First-principles data

layered hexagonal phase of ZnO with a magnesium cation fraction of 75%, constrained to stay flat (stress-free, Mg$_{36}$Zn$_{12}$O$_{48}$ SQS supercell, one configuration) was studied in r²SCAN+rVV10 (remark: not checked against measurements), where its cell parameter a equals 3.467 Å and its c-axis lattice parameter equals 4.225 Å.
Within r²SCAN+rVV10, a Pbcn-phase HfO$_{2}$ supercell with 3.12 Al and 3.12 Gd substituents per 100 cation sites and 1.56 charge-compensating vacancies per 100 O sites (stress-free, Hf$_{30}$AlGdO$_{63}$ SQS supercell, one configuration) is found to have an effective coordination of O atoms of 2.9 and an average bond length of O of 2.075 Å.
An In atom (bonded to 5 O; to 6 O without the defect; 2.57 Å from the defect) at an O vacancy holding two H (charge 0; as two H on metals; the missing O was bonded to 2 In, 1 Ga and 1 Zn; nearest metals Ga at 1.7 Å, Zn at 2.0 Å, In at 2.2 Å, In at 2.6 Å and Zn at 3.3 Å) in a-InGaZnO$_{4}$ model prepared by cooling at 3 K/ps was studied in r²SCAN (remark: such values missed their lab check, which had only other elements; a learned potential made the glass), where its ¹¹⁵In nuclear quadrupole coupling constant (C_Q) equals -244 MHz and its electric field gradient asymmetry parameter equals 0.16.
Within rev-vdW-DF2, atomic N adsorbed on Al-terminated γ-TiAl(110) (simulation cell of 1.37 nm² in the surface plane) (remark: not checked against measurements; the surface itself rearranges; may be far too high, as forms that rebuild the surface were set aside) is found to have an adlayer formation energy per adsorbate at 14.6/nm², with gas-phase N$_{2}$ as the reference state of -1.78 eV.
Within RPBE//rev-vdW-DF2, CH$_{3}$NHC* → CH$_{2}$NHC* + H* on Ni(111) is found to have a forward barrier E$_{a}$,fwd, referenced to the adsorbed reactant of 1.57 eV.
the reaction NO* → N* + O* on N/Ti-terminated TiN(100) was studied in RPBE//rev-vdW-DF2, where its forward barrier E$_{a}$,fwd, referenced to the adsorbed reactant equals 0.93 eV.
Within binary-encounter-Bethe (BEB) theory on Hartree-Fock orbitals with an ωB97M-V threshold, gaseous SbO2 (name: antimony dioxide) (remark: not checked against measurements) is found to have a total ionization cross section at an incident electron energy of 12 eV of 0.151 Å², a total ionization cross section at an incident electron energy of 15 eV of 0.687 Å², a total ionization cross section at an incident electron energy of 20 eV of 1.90 Å², a total ionization cross section at an incident electron energy of 30 eV of 3.84 Å², a total ionization cross section at an incident electron energy of 50 eV of 5.51 Å² and a total ionization cross section at an incident electron energy of 70 eV of 5.98 Å².
Within r²SCAN+rVV10//rev-vdW-DF2, an adlayer of atomic O on Al/Ni-terminated NiAl(110) (0.94 nm² cell) (remark: not checked against measurements; lies above a mixture of thinner and denser layers in rev-vdW-DF2) is found to have an adlayer formation energy per adsorbate at 6.4/nm², with gas-phase O$_{2}$ as the reference state of -3.64 eV.
Interstitial W in wurtzite AlN (P63mc) (neutral) was studied in r²SCAN, where its W self-force constant along the softest principal axis equals 31.2 eV/Å², its on-site force constant of W along the intermediate principal axis equals 54.8 eV/Å² and its on-site spring constant k$_{max}$ of tungsten in the direction of greatest stiffness equals 54.8 eV/Å².
Within r²SCAN+rVV10, Zn+Zr co-substituted rocksalt AlN (cation-site fractions: 12.5% Zn, 12.5% Zr) (stress-free, Al$_{36}$Zn$_{6}$Zr$_{6}$N$_{48}$ SQS supercell, one configuration) (remark: this method missed its lab check) is found to have an energy difference from the wurtzite phase, E − E$_{wurtzite}$ of 270.2 meV per formula unit.
Within r²SCAN-D4//ωB97X-D3(BJ), the gas-phase ion-pair formation e⁻ + SnH3(NHtBu) → SnH2(NHtBu)⁺ + H⁻ + e⁻ (remark: not checked against measurements) is found to have a 0 K thermochemical threshold energy of 8.83 eV.
Y3WB7 (Cmcm) (r2SCAN structure, axes a < c < b) was studied in HSE06 + Boltzmann transport with a constant mean free path (remark: the same calculation in r2SCAN missed its lab check), where its effective carrier density derived from the magnitude of the averaged Hall coefficient at 295 K equals 0.163 ×10²² cm⁻³ and its μ$_{H}$(295 K) per nm of mean free path equals 4.91 cm2/V·s.
Within RPBE//r²SCAN+rVV10, the removal of one surface atom as Rh(g) on H-adsorbed Rh(111) (θ = 1.3 H/nm², initially adsorbate-free surface) (lateral cell area of 0.75 nm²) (remark: not checked against measurements; an upper bound; its electronic state is in doubt; r2SCAN+rVV10's magnetism here may be an artefact) is found to have an E$_{removal}$ (easiest site found, any ligands from the surface) of 6.09 eV.
an isolated Mo adatom on Cu(100) whose top layer contains Ga at a fraction of 1/4 was studied in r²SCAN+rVV10 (remark: the added element's arrangement is assumed), where its distance to the closest Cu atom at the transition state for the easiest surface hop equals 2.48 Å, its height above the topmost atom of the clean surface at the saddle point of the lowest-barrier hop equals 1.99 Å, its QTAIM (Bader) charge at the saddle point of the lowest-barrier hop equals 0.33 e and its absolute Hirshfeld spin moment of the adatom at the saddle point of the easiest hop equals 4.28 μB.
the reaction NH3* → NH2* + H* on Ru(0001) precovered with 9.8 CH per nm² (1.02 nm² cell) was studied in rev-vdW-DF2 (remark: this method missed its lab check on clean surfaces' barriers; the barrier may be too high, as the path starts above the reactants' lowest state; any barrier to entering the layer is left out), where its E$_{a}$,app (from the gas-phase reactant) equals 0.19 eV.
Within LAK, orthorhombic Sc$_{5}$Rh$_{2}$In$_{4}$ (Pbam) (structure optimized with r2SCAN, axes chosen so that b > a > c) is found to have a ballistic conductance per unit area across the (001) plane of 0.418 ×10¹⁵ S/m², a ballistic conductance per unit area across the (100) plane of 0.246 ×10¹⁵ S/m², a ballistic conductance per unit area across the (010) plane of 0.243 ×10¹⁵ S/m², a ballistic conductance per unit area across the (110) plane of 0.246 ×10¹⁵ S/m², a ballistic conductance per unit area across the (101) plane of 0.417 ×10¹⁵ S/m² and a ballistic conductance per unit area across the (011) plane of 0.418 ×10¹⁵ S/m².
Within r²SCAN + Boltzmann transport with electron-phonon scattering, hcp strontium (P6$_{3}$/mmc) is found to have an electrical resistivity due to phonon scattering at 295 K, current along a of 12.2 uOhm cm, a c-axis phonon-limited resistivity at 295 K of 10.4 uOhm cm, a phonon-limited resistivity 3/Tr(σ) at 295 K of 11.6 uOhm cm and a phonon-limited electron mean free path at 295 K, calculated as ρλ divided by the phonon-limited resistivity of 25.5 nm.
the Ag_Si defect in the topmost plane of the Si-terminated (011) surface of IrSi (crystal axes b, a, c in order of increasing length) was studied in RPBE on rescaled rev-vdW-DF2 geometries (remark: the same calculation in rev-vdW-DF2 missed its lab check on pure metals), where its E$_{sub}$ (Ag replacing Si, solid Ag and Si as references) equals 1.75 eV.
Within harmonic transition-state theory on RPBE//rev-vdW-DF2, Ti(CH$_{2}$)(CH$_{3}$)(ads) → Ti(CH$_{3}$)(ads) + CH$_{2}$(ads) on TiSi(210) (Si termination, cell axes b < c < a) is found to have a log10 k$_{f}$(200 °C) in s⁻¹ of 5.3, a log10 k$_{f}$(300 °C) in s⁻¹ of 6.6, a log10 k$_{f}$(400 °C) in s⁻¹ of 7.6 and a log10 of the backward rate constant in site⁻¹ s⁻¹ at 300 °C and unit coverages of 10.1.
C_i at the t-WSi$_{2}$(110)/3C-SiC(111) CSL interface (Si-terminated SiC) (interfacial solute density of one atom per 0.71 nm², 4:9 surface cells in coincidence at 0.2°, SiC side strained by -1.7% and -2.5%) was studied in r²SCAN (remark: not checked against measurements; an idealized interface, with no sites tried inside the SiC), where its fracture-surface segregation energy of an interstitial solute relative to bulk WSi$_{2}$, solute on the WSi$_{2}$ side (negative if bound) equals -4.71 eV.
A surface O atom (bonded to H and 2 Al; donating an H bond to O; 2.5 Å below the adsorbate-free surface's top heavy atom) beside intact adsorbed SiCl4 on amorphous Al$_{2}$O$_{3}$ with 7.2 OH groups/nm² (θ = 0.90 nm⁻²) was studied in HSE06 ΔSCF on r²SCAN+rVV10 geometries (remark: its lab check passed, but had no case like this; one small patch, and a learned potential made the glass; the surface is metastable, as it has a lower form; a bond of the surface opens), where its O 1s BE (vs. E$_{vac}$ of the adsorbate-free surface, one-point calibration to experiment) equals 538.10 eV and its O 1s CLS relative to the substrate component equals 2.11 eV.
the gas-phase dissociative electron attachment e⁻ + SeMe(SH) → SeMe⁻ + SH was studied in PBE0-D3(BJ)//ωB97X-D3(BJ) (remark: not checked against measurements), where its 0 K thermochemical threshold energy equals 0.80 eV.
an adlayer of atomic Ti on Si/Ti-terminated C54-TiSi2(131) (axes a < b < c) (simulation cell of 1.11 nm² in the surface plane) was studied in rev-vdW-DF2 (remark: not checked against measurements; the program warned about an electronic state), where its integral formation energy per adsorbate at 16.3 nm⁻², Ti(s) reference equals 0.08 eV.
the transition state for the gas-phase addition reaction MoO$_{2}$F$_{2}$ + H$_{2}$ → MoH(O)(OH)F$_{2}$ (singlet PES) was studied in ωB97X-D3(BJ), where its length of the H-H bond being cleaved equals 1.11 Å, its Mayer bond index of the cleaving H–H bond equals 0.32, its r(Mo–H) for the bond being formed equals 1.85 Å, its Mayer bond order between the bond-forming Mo and H atoms equals 0.62, its r(H–O) for the bond being formed equals 1.21 Å and its Mayer bond order between the bond-forming H and O atoms equals 0.42.